| crystal | functional | remark | energy change of the surface reaction, each species adsorbed on its own [eV] |
|---|---|---|---|
| cyclo[C(C(CH2)(CH3))CHCHC(CH2)CHCH]* → cyclo[C(C(CH)(CH3))CHCHC(CH2)CHCH]* + H* on Ru(0001) | RPBE//rev-vdW-DF2 | not checked against measurements | -0.22 |